Q: What does ωB97X-D3(BJ) give for the proton-transfer transition state of the gas-phase ligand exchange RhCl₃ + (CH₃)₃CNH₂ → Rh((CH₃)₃CNH)Cl₂ + HCl (singlet-state reaction)?
A: The length of the Rh-Cl bond being cleaved is 2.48 Å, the MBO of the breaking Rh–Cl bond is 0.43, the length of the H-N bond being cleaved is 2.09 Å, the MBO of the breaking H–N bond is 0.03, the forming Rh–N bond length is 1.93 Å and the Mayer bond order of the forming Rh-N bond is 1.01.

Task: estimate the ωB97X-D3(BJ) result for the TS of the ligand exchange RhCl(PF₃)₂(g) + SiH₂I₂(g) → RhI(PF₃)₂(g) + SiH₂ClI(g) (singlet-state reaction).
Answer: length of the Rh-Cl bond being cleaved 2.37 Å, MBO of the breaking Rh–Cl bond 0.52, length of the Si-I bond being cleaved 2.72 Å, MBO of the breaking Si–I bond 0.65, forming Rh–I bond length 2.59 Å and Mayer bond order of the forming Rh-I bond 0.67